First-principles data

Task: estimate the r2SCAN with a full core hole result for an O atom (neighbours Ga at 1.81 Å (which has 4 O), In at 2.06 Å (6 O), In at 2.10 Å (5 O)) in amorphous InGaZnO4 (defect-free, quenched sample 8, 1 eV broadening, energy scale calibrated to ZnO's measured peak) (remark: such values missed their lab check; a learned potential made the glass).
Answer: O K-edge XANES onset energy at σ = 0.25 Mb 531.96 eV, O K-edge absorption centroid position in the 528–548 eV window 538.78 eV, 1st peak energy in O K-XANES (of 3 peaks) 533.2 eV, O K-edge XAS peak position (peak 2 of 3) 536.3 eV and O K-edge absorption peak energy (3rd of 3 peaks) 538.7 eV

Task: estimate the r2SCAN with half a core hole result for an O atom (neighbours Ga at 1.86 Å (which has 4 O), Zn at 1.99 Å (4 O), Zn at 2.00 Å (5 O), In at 2.42 Å (6 O); 2.08 Å from the defect) at an O vacancy (charge +2; the missing O was bonded to 2 In and 2 Zn; nearest metals Zn at 2.3 Å, In at 2.4 Å, Zn at 2.5 Å, In at 2.6 Å and Zn at 3.0 Å) in non-crystalline In–Ga–Zn oxide with [In]:[Ga]:[Zn] = 5:1:6 (broadened by 1 eV, energy scale aligned to the experimental peak of ZnO) (remark: such values missed their lab check; a learned potential made the glass).
Answer: O K-edge XANES onset energy at σ = 0.25 Mb 532.08 eV, O K-edge absorption centroid position in the 528–548 eV window 539.11 eV, 1st peak energy in O K-XANES (of 3 peaks) 535.3 eV, O K-edge XAS peak position (peak 2 of 3) 537.7 eV and O K-edge absorption peak energy (3rd of 3 peaks) 543.7 eV

Q: What does r2SCAN with a full core hole give for an O atom (neighbours Zn at 1.92 Å (which has 4 O), Ga at 1.96 Å (5 O), Zn at 1.96 Å (5 O), Zn at 2.24 Å (5 O)) in non-crystalline In–Ga–Zn oxide with [In]:[Ga]:[Zn] = 1:1:4 (defect-free, melt-quenched sample 1, broadened by 1 eV, energy scale aligned to the experimental peak of ZnO) (remark: such values missed their lab check; a learned potential made the glass)?
A: The O K-edge XANES onset energy at σ = 0.25 Mb is 531.95 eV, the O K-edge absorption centroid position in the 528–548 eV window is 539.12 eV, the 1st peak energy in O K-XANES (of 4 peaks) is 533.7 eV, the O K-edge XAS peak position (peak 2 of 4) is 538.2 eV, the O K-edge absorption peak energy (3rd of 4 peaks) is 542.7 eV and the O K-edge XANES peak energy (peak 4 of 4) is 547.2 eV.

Task: estimate the LAK with a full core hole on r2SCAN geometries result for an O atom (of a hydroxyl; neighbours In at 2.18 Å (which has 6 O), In at 2.19 Å (6 O), In at 2.27 Å (5 O); H at 0.984 Å; 0.98 Å from the defect) at interstitial H (charge +1; as a hydroxyl; nearest metals In at 2.3 Å, In at 2.5 Å, In at 2.6 Å, Ga at 2.6 Å and In at 3.2 Å) in non-crystalline In–Ga–Zn oxide with [In]:[Ga]:[Zn] = 5:1:3 (broadened by 1 eV, energy scale aligned to the experimental peak of ZnO) (remark: such values missed their lab check; a learned potential made the glass).
Answer: O K-edge XANES onset energy at σ = 0.25 Mb 533.89 eV, O K-edge absorption centroid position in the 528–548 eV window 539.28 eV, 1st peak energy in O K-XANES (of 2 peaks) 536.1 eV and O K-edge XAS peak position (peak 2 of 2) 540.1 eV